| Formula | Space group | System | Functional | Remark | Result |
|---|---|---|---|---|---|
| Cd<sub>4</sub>Hg<sub>2</sub>S<sub>4</sub>TeSe | P1, triclinic | +3% isotropic strain within the (001) plane | r2SCAN | - | largest Cd–ligand distance in the first coordination shell 2.831 Å; strain perpendicular to the (001) plane -2.790 % |
| In<sub>5</sub>Sn | Cmmm, orthorhombic | - | PET-OMAD-S (machine-learned potential) | - | VRH shear modulus G 5.42 GPa; modulus of elasticity (Hill average) 15.59 GPa; Poisson's ratio from the Hill-averaged bulk and shear moduli 0.439; v<sub>L</sub> (polycrystal) 2.586 km s⁻¹; aggregate shear-wave velocity V<sub>S</sub> 0.854 km s⁻¹; Debye temperature derived from elastic moduli 97.90 K |
| Si<sub>5</sub>C | P3m1, trigonal | pressurized to 2 GPa | LDA | - | average volume per atom 16.1 Å³ per atom |
| Sr<sub>2</sub>SnO<sub>2</sub>SeS | Cm, monoclinic | -1% isotropic strain within the (100) plane | PBEsol | - | average volume per atom 20.1 Å³ per atom |
| Zr<sub>3</sub>RuCd<sub>2</sub> | P4/mmm, tetragonal | - | vdW-DF | - | average volume per atom 21.1 Å³ per atom |
| CsHgInF<sub>6</sub> | P312, trigonal | - | r2SCAN | - | softest optical mode frequency at q = 0 (negative if unstable) 44.89 cm^-1; relative permittivity ε<sub>r</sub> (electronic contribution, averaged over directions) 2.126; n<sub>∞</sub> (orientational average) 1.458; optical birefringence (extraordinary minus ordinary) -0.073 |
| PbSnTeSe | P2<sub>1</sub>/m, monoclinic | shear strain of +3.6% between the [100] and [010] directions | PBEsol | - | softest optical mode frequency at q = 0 (negative if unstable) 20.18 cm^-1 |
| Hg<sub>4</sub>SeTe<sub>3</sub> | Pm, monoclinic | lattice fixed to that of Cd<sub>4</sub>SeTe<sub>3</sub> | r2SCAN | without LO-TO splitting | highest optical phonon frequency at Γ 162 cm^-1 |
| Mg2ZrN2 | P-3m1 | -3% uniaxial strain along [0001] | PET-OMat-S (machine-learned potential) | - | average volume per atom 13.5 Å³ per atom |
| Ni<sub>4</sub>MnGe<sub>3</sub> | Im-3m, cubic | - | r²SCAN+rVV10 | not the ground state | magnetic moment 0.56 μB per atom |
| La<sub>3</sub>O<sub>2</sub>S | P-3m1, trigonal | - | PBEsol | - | mean density of states in a window of roughly ±0.2 eV centred on E<sub>F</sub> 0.430 states/eV per atom; VRH shear modulus G 59.48 GPa; modulus of elasticity (Hill average) 152.5 GPa; C<sub>11</sub> 188.1 GPa; C<sub>12</sub> 73.49 GPa; C<sub>13</sub> 87.14 GPa |
| CsYHgBr6 | P312 | at 3 GPa | r²SCAN+D3(BJ) | without LO-TO splitting | highest optical phonon frequency at Γ 217 cm^-1 |
| Mg<sub>6</sub>Ag<sub>2</sub>Pd | P-3m1, trigonal | - | r2SCAN | - | ρ<sub>calc</sub> 4.627 g cm⁻³; mean NN distance 2.758 Å; unit cell dimension a 4.714 Å; c lattice constant 8.727 Å; ⟨d<sub>NN</sub>⟩ (Ag site, 14-fold coordination) 3.074 Å |
| TaB<sub>2</sub>F<sub>8</sub> | C2/m, monoclinic | - | LDA | doubtful: a missing or small moment may come from starting with too little spin, or none | mean density of states in a window of roughly ±0.4 eV centred on E<sub>F</sub> 0.609 states/eV per atom |
| YPt<sub>3</sub>P | P4mm, tetragonal | -1% isotropic strain within the (001) plane | r²SCAN+SOC | - | mean density of states in a window of roughly ±0.2 eV centred on E<sub>F</sub> 0.414 states/eV per atom; strain energy 3.180 meV per atom; mean in-plane stress (negative in compression) -3.054 GPa |
| 4H-SnS<sub>2</sub> | - | -1% isotropic strain within the (0001) plane | rev-vdW-DF2 | - | strain energy 2.216 meV per atom; mean in-plane stress (negative in compression) -1.491 GPa |
| RbCu<sub>3</sub>SSe | P3m1, trigonal | - | LDA | - | directionally averaged hole effective mass (harmonic mean) 0.509 mₑ |
| PbSiO<sub>3</sub> | Pm-3m, cubic | -4.5% isotropic strain within the (001) plane | PBEsol | - | strain energy 42.35 meV per atom; mean in-plane stress (negative in compression) -16.12 GPa |
| N<sub>4</sub>S<sub>5</sub> | P2<sub>1</sub>, monoclinic | - | optB86b-vdW | doubtful: it includes the strain energy of another functional's geometry | formation energy 0.50 eV/atom |
| LaNbSe<sub>4</sub> | P2/c, monoclinic | - | SevenNet-0+D3(BJ) (machine-learned potential) | - | softest optical mode frequency at q = 0 (negative if unstable) 36.33 cm^-1 |
| Fe<sub>2</sub>Co<sub>3</sub>Ni | C2/m, monoclinic | - | PET-OMat-S (machine-learned potential) | - | VRH shear modulus G 61.61 GPa; modulus of elasticity (Hill average) 166.0 GPa; Poisson's ratio from the Hill-averaged bulk and shear moduli 0.347; v<sub>L</sub> (polycrystal) 5.529 km s⁻¹; aggregate shear-wave velocity V<sub>S</sub> 2.674 km s⁻¹; Debye temperature derived from elastic moduli 400.5 K |
| LuGa<sub>2</sub>N<sub>3</sub> | Imm2, orthorhombic | - | PBEsol | - | directionally averaged hole effective mass (harmonic mean) 1.317 mₑ; VRH shear modulus G 56.18 GPa; modulus of elasticity (Hill average) 150.9 GPa; Poisson's ratio from the Hill-averaged bulk and shear moduli 0.343; v<sub>L</sub> (polycrystal) 5.543 km s⁻¹ |
| SbAsN2O2 | P1 | - | r2SCAN | - | highest zone-center phonon frequency of the computed cell 957.4 cm^-1; E<sub>mix</sub> (ref. SbNO and AsNO, both Cc) -9.640 meV per atom |
| MgPbSSe | P4/mmm, tetragonal | - | revTPSS | - | calculated VBM–CBM gap 0.00 eV |